Calculated properties

* Si(OSiH₃)(SiH₃)₂-SiH₃ + OH⁻ reaction in water (Si-Si cleavage, cluster model of Si under native SiO_x), associative pathway, 3 additional explicit waters, etchant concentration 1 mol/L: ωB97M-V/SMD//B3LYP-D4 (remark: this method missed its lab check; rough, as its top isn't a saddle) Gibbs energy of activation at 25 °C taken as the largest increase from the reactants or any preceding minimum 34.9 kJ mol⁻¹, log10(k_Eyring/s⁻¹) per bond at 25 °C with 1 mol/L etchant 6.7
* dissociative electron ionisation of an isolated BBr₃(CO) molecule into BBr₃⁺, neutral CO and 2 outgoing electrons: ωB97M-V//ωB97X-D3(BJ) (remark: not checked against measurements) thermodynamic threshold (T = 0 K) 10.37 eV
* Ga_Hf defect near the interface between amorphous HfO₂ and the amorphous InGaZn₄O₇ beneath it, site in the amorphous HfO₂ film, 6.1 Å off interface 1, CN = 7 (O): TASK (remark: one site in one model; a metastable level in HSE06; the same calculation in HSE06 missed its lab check) 0/-1 trap level above the valence band edge of amorphous InGaZn₄O₇ 0.31 eV
* Au-for-W substitution in amorphous W₂N, mean value over the sites sampled: RPBE on r2SCAN geometries (remark: not checked against measurements; a learned potential made the glass; some hops end in hardly any well; only 2 sites gave a value; sites were chosen for an easy hop of the host's atom) migration energy for exchange with a neighbouring W vacancy 0.34 eV, relative activation energy for vacancy hopping vs W (barrier difference less binding) -1.25 eV
* isolated system of one neutral manganese atom and one neutral nickel atom, lowest state found, referenced to the free atoms: scalar-relativistic LDA (remark: not checked against measurements) two-body interaction energy at 0.6 Å separation 577.9 eV, two-body interaction energy at 0.7 Å separation 316.7 eV, two-body interaction energy at 0.8 Å separation 182.6 eV, two-body interaction energy at 0.9 Å separation 106.5 eV, two-body interaction energy at 1 Å separation 61.57 eV, two-body interaction energy at 1.1 Å separation 35.25 eV
* diamond cubic Si (space group Fd-3m), C on Si's site next to interstitial N, charge 0, spin 1/2, about C1 symmetry, nucleus: Si with 1 N at 1.79 Å and 3 Si at 2.33 to 2.45 Å, 3.05 Å from the atom with the most spin: PBEsol on HSE06 geometries (remark: the isotropic part lacks core polarization) isotropic hyperfine interaction with the ²⁹Si nucleus -56.8 MHz, axial spin-dipolar term b of the ²⁹Si A-tensor (A∥ = a_iso + 2b) -1.43 MHz
* a 5-layer stack of MoS2 in AbA BcB AbA BaB AbA stacking, sites lettered from the bottom, anions in capitals: rev-vdW-DF2 (remark: not checked against measurements) valence band maximum with respect to the top-surface vacuum level -5.512 eV, energy of the conduction band bottom with the top-side vacuum level set to zero -4.586 eV
* a-In–Ga–Zn–O with cation ratio In:Ga:Zn = 3:1:2, O atom (bonded to 1 In, 1 Ga and 1 Zn at 1.85 to 2.19 Å), sample 1, generated by quenching, no defect introduced: LAK on r2SCAN geometries (remark: such values missed their lab check; a learned potential made the glass; the sign means little, as η is near 1) NQCC C_Q for ¹⁷O -4.31 MHz
* native oxide of molybdenum, modeled as amorphous MoO₃ with 4.1 OH per nm², reaction O-H* + Ru(tmm)(CO)3 → O-Ru(CO)3(tmm·H)* (Ru(tmm)(CO)3 = tricarbonyl(trimethylenemethane)ruthenium), supercell area 1.46 nm², p_gas = 10 Pa: transition-state theory on optB88-vdW//r2SCAN+rVV10 (remark: r2SCAN+rVV10 missed its lab check on sticking probabilities; one patch of a glass that a learned potential made; the product can fall back, so it assumes a further step that takes 1 s) common logarithm of the net per-site reaction rate in s⁻¹ at 150 °C, competition from other reactions ignored -0.3, common logarithm of the net per-site reaction rate in s⁻¹ at 250 °C, competition from other reactions ignored -0.9, common logarithm of the net per-site reaction rate in s⁻¹ at 350 °C, competition from other reactions ignored -2.8, common logarithm of the net per-site reaction rate in s⁻¹ at 450 °C, competition from other reactions ignored -4.2
* the gas-phase reaction Hf(CH3)2Cp2 + cyclo[OSiH2OSiH2] → Hf(OSiH2OSiH2(cyclo[CHCHCHCHCH]))(CH3)2Cp, second reactant: a molecular model of a siloxane ring of two Si; surface modeled: silica: PBE0-D3(BJ)//ωB97X-D3(BJ) (remark: not checked against measurements) enthalpy change of the reaction at 298 K -69.3 kJ mol⁻¹
* pristine Mo(110), reaction Mo(CO)6 → Mo(CO)5* + CO* at a full inhibitor layer of pivalic acid (bound by tBuCOOH → C5H9O* + O* + ½ H2; 2.6 per nm²), supercell area 1.54 nm², p_gas = 10 Pa: transition-state theory on optB88-vdW//r2SCAN+rVV10 (remark: not checked against measurements; with estimated vibrations) common logarithm of the net per-site reaction rate in s⁻¹ at 150 °C, competition from other reactions ignored -28.9, common logarithm of the net per-site reaction rate in s⁻¹ at 250 °C, competition from other reactions ignored -24.1, common logarithm of the net per-site reaction rate in s⁻¹ at 350 °C, competition from other reactions ignored -20.8
* gas-phase ion-pair formation e⁻ + SiF3(OiPr) → SiF2(OiPr)⁺ + F⁻ + e⁻: r2SCAN-D4//ωB97X-D3(BJ) (remark: not checked against measurements) thermodynamic threshold (T = 0 K) 11.24 eV
* a-In–Ga–Zn–O with cation ratio In:Ga:Zn = 1:3:6, 7 In atoms, sample 2, generated by quenching, no defect introduced: r2SCAN meta-GGA (remark: not checked against measurements; a learned potential made the glass) average initial-state In 1s binding energy shift of the 3 atoms coordinated by 5 O, relative to the average over all In atoms 0.15 eV, average initial-state In 1s binding energy shift of the 4 atoms coordinated by 6 O, relative to the average over all In atoms -0.11 eV
* surface product of Ru(CpEt)2 + O-H* → O-Ru(CpEt)* + HCpEt on a-Ta₂O₅ with 4.7 OH sites per square nanometer, reaction Ru(EtCp)* + H2 → RuH* + EtCpH, cell footprint 1.27 nm²: optB88-vdW//r2SCAN+rVV10 (remark: not checked against measurements; a structure isn't fully relaxed; one patch of a glass that a learned potential made; other bonds change too; the slab has a lower form) ΔE_rxn (separated reactants → separated products) 4.16 eV, energy of desorption of the volatile product 3.85 eV
* the gas-phase dissociation RuH2(CO)3 → RuH(CO)3 + H: CCSD(T)//ωB97X-D3(BJ) (remark: not checked against measurements) BDE at 0 K 3.01 eV
* the gas-phase dissociative electron attachment e⁻ + NiCl2(SMe2) → NiCl(SMe2)⁻ + Cl: PBE0-D3(BJ)//ωB97X-D3(BJ) (remark: not checked against measurements; the double hybrid and the other functionals disagree) thermodynamic threshold (T = 0 K) 2.71 eV
* As₂LuNi₄ (space group No. 136), relaxed using the r2SCAN functional: r2SCAN+SOC + Boltzmann transport with a constant mean free path (remark: the same calculation in r2SCAN missed its lab check; the mean Hall coefficient's sign depends on the scattering that is assumed; so anisotropic that a polycrystal's value can lie far from the mean) ordinary RH (B ∥ a, B → 0, 295 K) -2.74 ×10⁻¹⁰ m³/C, low-field ordinary Hall coeff. (295 K, B ∥ c, n-type negative) -0.369 ×10⁻¹⁰ m³/C, orientationally averaged weak-field ordinary Hall coefficient at 295 K -1.95 ×10⁻¹⁰ m³/C
* bare Ir(111), Ru atom (in C5H5Ru; bonded to 5 C, and to 3 Ir of the surface) of the adsorbed product of the step RuCp2 → Ru(C5H5)* + C5H5*, coverage 0.98 per nm²: r2SCAN ΔSCF on r2SCAN+rVV10 geometries (remark: not checked against measurements; the product may have lower forms; less sure for a transition metal in a compound) core-level Ru 3d5/2 binding-energy shift (relative to Ru bonded to 10 C in gaseous RuCp2, after adding the adsorbate-free surface's work function) -0.49 eV, initial-state part of the Ru 3d5/2 shift (relative to Ru bonded to 10 C in gaseous RuCp2, after adding the adsorbate-free surface's work function) 2.79 eV, final-state (screening) part of the Ru 3d5/2 shift (relative to Ru bonded to 10 C in gaseous RuCp2, after adding the adsorbate-free surface's work function) -3.28 eV
* surface reaction SiHN(C(CH₃)(NCH₃))(CH₃)(ads) → SiN(C(CH₃)(NCH₃))(CH₃)(ads) + H(ads) on RhSi(011) (MnP structure, Si termination, b < a < c): rev-vdW-DF2 breaking Si-H bond distance at the TS 1.96 Å, magnitude of the TS imaginary frequency with the slab atoms held fixed 460 cm-1, net Bader charge of the adsorbate at the transition state -0.22 e, zero-point vibrational energy correction to the forward reaction barrier -0.09 eV
* a-La₂O₃/a-SiO₂ stack, mean line of the regular O atoms inside the amorphous SiO2 in a stack: HSE06 ΔSCF (remark: one small model of the interface; includes this model's interface dipole) O 1s chemical shift from the average binding energy in the bulk-like region of the amorphous La₂O₃ 4.14 eV
* TaC (space group Fm-3m), Ge on Ta's site, rich limits set by the pure elements or spontaneous vacancies, ignoring other compounds: r2SCAN meta-GGA (remark: not checked against measurements) solution energy of Ge under Ta-rich conditions, relative to bulk Ge 3.97 eV, solution energy of Ge under C-rich conditions, relative to bulk Ge 3.34 eV
* parallel-plate capacitor of wurtzite-type AlN(0001) with both Cu(110) plates grounded, tFE = 8 cation layers, Cu (FCC) strained to match the FE, single domain, abrupt metal/FE interfaces: r2SCAN+rVV10 (remark: the same calculation in HSE06 missed its lab check) conduction-band offset from the electrode Fermi level (P away from the interface) 3.76 eV, electron barrier height for polarization directed toward the interface 2.57 eV, hole Schottky barrier height with polarization pointing away from the interface 1.13 eV, Schottky barrier for holes ΦBp (P toward the contact) 2.32 eV
* amorphous HfO₂ surface bearing 6.7 OH groups per nm², reaction Hf(NEtMe)4 → HfC12H32N4(H)* (in which the surface's O-H bond parts, with what it took from the surface in brackets; Hf(NEtMe)4 = tetrakis(ethylmethylamido)hafnium) at a full inhibitor layer of acetylacetone (enol) (bound by Hacac + OH* → C5H7O2* + H2O; 3.3 per nm²), less one molecule per cell,, supercell area 1.19 nm², p_gas = 10 Pa: transition-state theory on HSE06-D3(BJ)//r2SCAN+rVV10 (remark: not checked against measurements; a product has no bond to the surface, and might desorb; crowded by its periodic images; one patch of a glass that a learned potential made; the product can fall back, so it assumes a further step that takes 1 s; with estimated vibrations) common logarithm of the net per-site reaction rate in s⁻¹ at 150 °C, competition from other reactions ignored -21.9, common logarithm of the net per-site reaction rate in s⁻¹ at 250 °C, competition from other reactions ignored -21.6, common logarithm of the net per-site reaction rate in s⁻¹ at 350 °C, competition from other reactions ignored -21.4
* a-In–Ga–Zn–O with cation ratio In:Ga:Zn = 2:1:1, O atom (bonded to 3 In; 2.52 Å from the defect) at interstitial H (charge -1; as H on metal; nearest metals In at 1.9 Å, In at 1.9 Å, In at 2.9 Å, Zn at 3.3 Å and Ga at 3.4 Å): LAK on r2SCAN geometries (remark: such values missed their lab check; a learned potential made the glass; usually not the lowest form at this charge) NQCC C_Q for ¹⁷O 5.42 MHz
* GaN(0001), with NH2 on three in four of the top Ga atoms and NH3 on the rest, band of the torsion of NH2 bonded to Ga (mixed with the Ga-N stretch of NH2 bonded to Ga; the 2nd highest in wavenumber of 4 such; 2 modes per cell), 1.0 nm² cell: rev-vdW-DF2 (remark: not checked against measurements; the slab has an unscreened polarization field) IR intensity per cell with the field normal to the surface 0.1 km/mol
* gas-phase reaction B(OEt)3 + H2S → B(OEt)2(SH) + EtOH: PBE0-D3(BJ) imaginary frequency of the transition state (absolute value) 767 cm-1, transition-state S-H bond length (bond being broken) 1.729 Å, transition-state B-O bond length (bond being broken) 1.519 Å, length of the incipient O-H bond at the first-order saddle point 1.132 Å, length of the incipient B-S bond at the first-order saddle point 2.384 Å
* amorphous InGaZnO₄, Zn atom (bonded to 4 O; to 5 O without the defect; 2.13 Å from the defect) at an O vacancy (charge 0; the missing O was bonded to 1 In, 1 Ga and 2 Zn; nearest metals In at 1.7 Å, Zn at 1.9 Å, Zn at 2.1 Å, Ga at 2.6 Å and In at 3.3 Å): r2SCAN meta-GGA (remark: not checked against measurements; a learned potential made the glass; with the core hole its sign may differ) ΔEB(Zn 1s, initial state) with respect to the pristine-film Zn average 0.72 eV, ΔEB(Zn 1s, initial state) with respect to the same site in the defect-free cell 0.43 eV
* the aqueous conversion of [Ag(C2H8N2)(H2O)2]⁺ (roughly tetrahedral, singlet, ligand bound by 2 amine N) to [Ag(C2H8N2)(H2O)]⁺ (linear, singlet, ligand bound by 1 amine N), balanced by liquid water; ligand, in any protonation state: ethylenediamine: LC-ωPBE-D3(BJ)/SMD//B3LYP-D4 with no outer waters (remark: not checked against measurements) standard Gibbs free energy change at 25 °C 5.3 kJ mol⁻¹
* Mg-doped polar orthorhombic Hf₀.₅Zr₀.₅O₂ (Pca2₁) with Mg on 3.12% of cation sites and charge-compensating vacancies on 1.56% of O sites, (001) thin film, in-plane biaxial strain -3%, one Zr₁₆Hf₁₅MgO₆₃ quasirandom supercell, homogeneous ferroelectric switching along the Pbcm path in which O²⁻ penetrates the cation planes: HSE06 on r2SCAN+rVV10 geometries (remark: not checked against measurements) polarisation switching barrier 120.5 meV per formula unit
* isolated system of one neutral strontium atom and one neutral iridium atom, lowest state found, referenced to the free atoms: scalar-relativistic LDA (remark: not checked against measurements; lacks spin-orbit coupling, which matters here) two-body interaction energy at 1.1 Å separation 138.1 eV, two-body interaction energy at 1.2 Å separation 84.34 eV, two-body interaction energy at 1.3 Å separation 50.75 eV, two-body interaction energy at 1.4 Å separation 29.52 eV, two-body interaction energy at 1.5 Å separation 16.08 eV, two-body interaction energy at 1.6 Å separation 7.673 eV
* hydroxylated β-Ga2O3(010), with 5.8 terminal OH and 5.8 bridging OH per nm², band of the bend of OH bonded to Ga (the 2nd highest in wavenumber of 4 such; 2 modes per cell), 1.4 nm² cell: rev-vdW-DF2 (remark: such values missed their lab check in r2SCAN+rVV10) intensity-weighted band centre (harmonic) 945 cm-1
* loss of one H atom from adsorbed C₂H₆ to the Rh(111) surface, leaving C₂H₅* and H*: optB88-vdW//rev-vdW-DF2 (remark: not checked against measurements) ΔEr (each adsorbed species calculated separately) 0.08 eV